Simulation summary

[DFT-HSE06] Ca2AgPdZn intermetallic (C2/c): D(E) averaged from about 0.4 eV below to about 0.4 eV above E_F = 0.411 states/eV per atom, mixing energy relative to Ca2Pd2Zn and Ca2Ag2Zn in the Immm structure = 12.04 meV per atom
[DFT-r2SCAN] 4H(b)-TaSe2, Sc(Ta) (site 1 of 2), 1/16 substitution (remark: doubtful: the cells may differ in a second way, such as a distortion that only some of them made, so their differences needn't come from the stated change): D(E) averaged from about 0.4 eV below to about 0.4 eV above E_F = 0.473 states/eV per atom
[DFT-PBEsol] Nb2WTiC4 (niobium tungsten titanium carbide) (R3m), Ti(W)^×, 32 atoms/cell: D(E) averaged from about 0.4 eV below to about 0.4 eV above E_F = 0.328 states/eV per atom
[DFT-PBEsol] B7N5P2 (R3m), Te(P) (site 1 of 2), with 25% tellurium: D(E) averaged from about 0.4 eV below to about 0.4 eV above E_F = 0.095 states/eV per atom
[N12] Ba2FeO2F2 (I4/mmm): D(E) averaged from about 0.4 eV below to about 0.4 eV above E_F = 0.363 states/eV per atom, spin polarisation of the electronic states near the Fermi level = -72.59 %, maximum spin magnetic moment on a single atom = 2.996 μ_B
[DFT-r2SCAN] Sr2CaPt4Ga3 (P-4m2): D(E) averaged from about 0.4 eV below to about 0.4 eV above E_F = 0.464 states/eV per atom
[r2SCAN+D3(BJ)-ATM] La3Pd4Zn4 intermetallic (C2/m), Ga(Zn), 1/12 substitution: D(E) averaged from about 0.4 eV below to about 0.4 eV above E_F = 0.520 states/eV per atom
[DFT-HSE06] LaAg8Cu4 intermetallic (C2/m), Pd(Ag) (14-fold site), 1/16 substitution: D(E) averaged from about 0.4 eV below to about 0.4 eV above E_F = 0.282 states/eV per atom